First-principles data

[optB86b-vdW] Bi4Te2S [R-3m]: calculated band gap = 0.00 eV
[hybrid DFT (HSE06)] Na2AuBi [Cmcm, #63]: calculated band gap = 0.65 eV
[hybrid DFT (HSE06)] Mg3HgS4 [P-43m]: calculated band gap = 2.99 eV
[hybrid DFT (HSE06)] Li3NbO4 [I-43m, #217]: calculated band gap = 5.50 eV
[r2SCAN+rVV10] Ba3Sb [C2/m, #12]: calculated band gap = 0.00 eV
[hybrid DFT (HSE06)] BeB2CN4 [I-42m, #121]: calculated band gap = 5.59 eV
[hybrid DFT (HSE06)] Cs2RbSrSiS4I [P21/c, #14]: calculated band gap = 4.15 eV
[r2SCANh] BaTaNbO6 [R3, #146]: calculated band gap = 5.49 eV
[hybrid DFT (HSE06)] Rb2Si2O5 [P-43m, #215]: calculated band gap = 6.16 eV
[DFT (r2SCAN)] ordered ScGa0.5Al2.5 [Pmmm, #47]: calculated band gap = 0.00 eV
[r2SCAN+rVV10] Ta4W3Sn [Im-3m]: calculated band gap = 0.00 eV
[hybrid DFT (HSE06)] Lu2ZrS5 [C2/m, #12]: calculated band gap = 2.22 eV
[hybrid DFT (HSE06)] BeAlCrSe4 [Imma, #74]: calculated band gap = 1.69 eV
[DFT (r2SCAN)] TmTa5B12 [P2/m] (remark: 4f levels left out): calculated band gap = 0.00 eV
[G0W0 with spin-orbit coupling] AlTeBr [Pbca, #61]: calculated band gap = 4.54 eV
[hybrid DFT (HSE06)] ordered Ga0.5Al0.5F2 [Cc, #9]: calculated band gap = 3.69 eV